Computed values

SnSi2Ge3 in I-4m2, no. 119 by PET-OMat-S (machine-learned potential) → lowest optical phonon at the zone centre (negative if imaginary) 61.90 cm⁻¹
Ga2Al2SiO8 in C2/m, no. 12 by PBEsol → lowest optical phonon at the zone centre (negative if imaginary) 107.3 cm⁻¹